Simulation summary

Sb solute at the Σ19 (116)/[1-10] symmetrical tilt grain boundary of bcc Mo, most stable site, one solute atom per 0.61 nm²
functional: r2SCAN
distance between the antimony solute and its closest molybdenum neighbor: 2.71 angstrom
Bader charge of the Sb solute: -0.45 e
V_Vor(Sb solute): 20.0 Å³